{"compound": "crystalline TiV deposited on a-Al2O3", "method": "r2SCAN with HSE06 band edges", "remark": "a learned potential made the glass; doubtful", "p-type Schottky barrier [eV]": 4.744}
{"compound": "Rh3Nb on amorphous Al2O3", "method": "r2SCAN with HSE06 band edges", "remark": "a learned potential made the glass; doubtful", "p-type Schottky barrier [eV]": 3.806}
{"compound": "a-Si0.7Mg0.3O1.7 gate dielectric on 4H-SiC", "method": "r2SCAN with hybrid band edges", "remark": "a learned potential made the glass", "valence band offset (barrier for holes from the semiconductor into the insulator) [eV]": 2.991}
{"compound": "Os3Cr deposited on a-HfSiO4", "method": "r2SCAN with HSE06 band edges", "remark": "a learned potential made the glass; doubtful", "p-type Schottky barrier [eV]": 4.187}